{"compound": "ordered Sc0.6In0.4N", "space_group": "Immm, No. 71", "method": "r2SCAN meta-GGA", "lattice constant a [angstrom]": 3.246, "lattice parameter b [angstrom]": 4.579, "lattice constant c [angstrom]": 16.10, "calculated density [g/cm³]": 6.032, "mean NN distance [angstrom]": 2.262, "shortest interatomic contact [angstrom]": 2.235}
{"compound": "ordered Na0.5Li0.5C", "space_group": "Imm2, No. 44", "system": "Ca dopant on a Li site (Ca(Li)), 1/8 substitution", "method": "DFT (PBE)", "lattice constant a [angstrom]": 4.082, "lattice parameter b [angstrom]": 5.099, "lattice constant c [angstrom]": 6.107, "doped-site bond distance d_avg, averaged over the 2 nearest neighbours [angstrom]": 2.543, "ΔV/V (per-atom volumes) [%]": 2.531}
{"compound": "GaTe (gallium(II) telluride)", "system": "2D sheet", "method": "DFT (PBEsol)", "lattice constant a [angstrom]": 4.065, "lattice parameter b [angstrom]": 23.46, "z_max − z_min of the atomic positions [angstrom]": 5.455}
{"compound": "orthorhombic cesium lead tribromide", "space_group": "Pnma, No. 62", "method": "DFT (PBE)", "lattice constant a [angstrom]": 10.11, "lattice parameter b [angstrom]": 4.654, "lattice constant c [angstrom]": 17.17, "calculated density [g/cm³]": 4.768, "mean NN distance [angstrom]": 3.149, "shortest interatomic contact [angstrom]": 2.897, "measured": "a = 5.874 Å (perovskite, on the paper's own axes), density 4.87 g/cm³ (orthorhombic, 300 K)"}